Simulation summary

With RPBE, we obtain for a cubic Fe$_{2}$MoAl(110) slab [Fm$\bar{3}$m, No. 225] (remark: on (110), next to Fe and Mo) a barrier to splitting gaseous N2 in RPBE of 0.53 eV, a barrier to splitting adsorbed N2 in RPBE of 0.91 eV, a transition-state energy for splitting N2 in RPBE of 0.53 eV and an energy of N2's fragments side by side in RPBE of 0.04 eV.
With RPBE, we obtain for the (010) surface of Y7In3N2 [Cmmm] (remark: on (010), next to Y) a barrier to splitting gaseous N2 in RPBE of 0.89 eV and an energy of N2's fragments side by side in RPBE of -2.04 eV.
Calculations on a D03-ordered Fe$_{3}$Al(110) slab with RPBE (remark: on (110), next to Fe) yield a barrier to splitting gaseous N2 in RPBE of 1.00 eV, a barrier to splitting adsorbed N2 in RPBE of 1.35 eV and a transition-state energy for splitting N2 in RPBE of 1 eV.
With RPBE, we obtain for a monoclinic Mo$_{2}$NiP(110) slab [C2/m, No. 12] (remark: on (110), next to Mo and Ni) a barrier to splitting gaseous N2 in RPBE of 1.33 eV, a barrier to splitting adsorbed N2 in RPBE of 1.78 eV, a transition-state energy for splitting N2 in RPBE of 1.33 eV and an energy of N2's fragments side by side in RPBE of -0.77 eV.
Calculations on a cubic Co$_{7}$Pt(111) slab [Fm$\bar{3}$m, No. 225] with RPBE (remark: on the Co side of (111), next to Co) yield a barrier to splitting gaseous N2 in RPBE of 1.66 eV, a barrier to splitting adsorbed N2 in RPBE of 1.89 eV, a transition-state energy for splitting N2 in RPBE of 1.664 eV and an energy of N2's fragments side by side in RPBE of 1.14 eV.
Calculations on the (001) surface of Ti2AlGe3 [Amm2] with RPBE (remark: on the first side of (001), next to Ge and Ti) yield a barrier to splitting gaseous N2 in RPBE of 1.72 eV.
Calculations on an orthorhombic Co$_{5}$Al$_{6}$(100) slab [Immm, No. 71] with RPBE (remark: on (100), next to Al and Co) yield a barrier to splitting gaseous N2 in RPBE of 1.37 eV, a barrier to splitting adsorbed N2 in RPBE of 2.11 eV, a transition-state energy for splitting N2 in RPBE of 1.366 eV and an energy of N2's fragments side by side in RPBE of -0.29 eV.
With RPBE, we obtain for a hexagonal Hf$_{3}$SnN$_{2}$(0001) slab [P6$_{3}$/mmc, No. 194] (remark: on the Hf side of (0001), nearest to Hf) a barrier to splitting gaseous N2 in RPBE of 0.02 eV.
With RPBE, we obtain for a monoclinic Zr$_{2}$NiGa$_{3}$(20$\bar{1}$) slab [Cm, No. 8] (remark: on the first side of (20−1), next to Ga, Ni and Zr) a barrier to splitting gaseous N2 in RPBE of 0.46 eV, a barrier to splitting adsorbed N2 in RPBE of 0.92 eV, a transition-state energy for splitting N2 in RPBE of 0.46 eV and an energy of N2's fragments side by side in RPBE of -0.71 eV.